Calculated properties

We ran r²SCAN on Ca3Ni3Ga [#63] and found that its CIE 1976 lightness is 78, its colour parameter a* is 2, its CIELAB b* is 1 and its C* value in CIELAB color space is 2.

We ran r2SCAN shifted to the HSE06 gap on CaCd3O4 [#221] and found that its refractive index in the long-wavelength limit is 2.16, its ε_∞ is 4.67, its real part of the complex refractive index at 589 nm is 2.29, its energy at which direct absorption first reaches 1 per micrometre is 2.44 eV, its calculated optical absorption onset relative to E_g is 1.21 eV and its energy at which direct absorption first reaches 10 per micrometre is 3.38 eV.